At the GGA-PBEsol level, the AlNi8 (001) surface (I4/mmm, No. 139) (t_film = 7.0 Å) shows an electronic density of states near the Fermi level (within about 0.2 eV) of 1.570 states/eV per atom, a spin polarization ratio near the Fermi energy of -68.35 % and a highest spin magnetic moment among all atomic sites of 0.573 μB.

According to r²SCAN, a sheet of AsCuO2 has an EA of 2.34 eV.

According to GGA-PBEsol, K2TlVSe4 (I-42m) has a ΔEf of -0.83 eV atom⁻¹.

According to r²SCAN, the Co_Cr defect in Cr2O8PbTl2 (R-3m, No. 166) (1 out of 4) has a total spin moment per cell of 1 μB and a highest spin magnetic moment among all atomic sites of 0.434 μB.

At the r²SCAN level, the W_Hf defect in Al4C6Hf2Nb (R-3m, No. 166) (1 out of 8) (remark: doubtful) shows a substitutional energy of 2.89 eV.

At the GGA-PBEsol level, a neutral P-on-Bi antisite in Sc2PBi (R3m) (28-atom cell, from the pure elements) shows an E_form of -0.09 eV.

At the r2SCAN+D3(BJ) level, the v_Ti^0 defect in natisite-type GeNa2O5Ti (36 atoms/cell) (remark: doubtful: the cell isn't fully relaxed) shows a total spin moment per cell of 4 μB and a highest spin magnetic moment among all atomic sites of 1.677 μB.

At the GGA-PBEsol level, a neutral C interstitial in Y4Zn3Al (Pmmm) (32-atom cell) shows an electronic density of states near the Fermi level (within about 0.4 eV) of 0.788 states/eV per atom.

According to HISS, the Zr_Hf defect (next to 4 C and 2 N) in CHf2N2Nb (I4mm, No. 107) (1 out of 10) has an electronic density of states near the Fermi level (within about 0.4 eV) of 0.245 states/eV per atom.

At the r2SCAN+rVV10 level, the lutetium scandium oxide (100) surface (Pnma, No. 62) (t_film = 5.6 Å) shows a valence band maximum below the vacuum level of 5.98 eV.

According to WC, NaO2Tl (I4_1/amd, No. 141) (remark: doubtful: it includes the strain energy of another functional's geometry) has a ΔEf of -1.15 eV atom⁻¹.

According to GGA-PBEsol, the Ge3Si2Sn (010) surface (Cmc2_1, No. 36) (hydrogen-terminated film, 10.5 Å thick) has a surface formation energy with respect to the bulk and H2 molecules of 0.213 J/m2.

At the r²SCAN level, Co15ReFe16 (Fm-3m) shows a unit cell dimension a of 11.40 Å.

According to MS1, RhTa4 (I4/m, No. 87) has an electronic density of states near the Fermi level (within about 0.2 eV) of 0.645 states/eV per atom.

According to HSE, the v_Mg^0 defect (next to 10 Mg and 2 Y) in Mg14MnY (P-6m2, No. 187) (32 atoms/cell) (remark: doubtful: the result may have an error that comes from the set-up or the analysis) has a highest spin magnetic moment among all atomic sites of 4.554 μB.

At the GGA-PBEsol level, the Fe2Yb (10-10) surface (P6_3/mmc, No. 194) (t_film = 4.3 Å) (remark: doubtful) shows an electronic density of states near the Fermi level (within about 0.2 eV) of 2.534 states/eV per atom and a spin polarization ratio near the Fermi energy of -61.52 %.